Calculated properties

| compound | system | theory | C-O distance at the transition state (a bond that the reaction forms) [Å] | H-H distance at the transition state (a bond that the reaction forms) [Å] | O-H distance at the transition state (a bond that the reaction breaks) [Å] | C-H distance at the transition state (a bond that the reaction breaks) [Å] |
|---|---|---|---|---|---|---|
| diamond(100)-(2×1) with 1 H per dimer carbon (2 per dimer) | etch step (*C)2(*CH)CH + H2O(g) → (*C)2(*CH)C(OH) + H2(g) (H2O replacing H), 1.01 nm² cell | r²SCAN+rVV10 | 2.56 | 1.33 | 1.02 | 3.45 |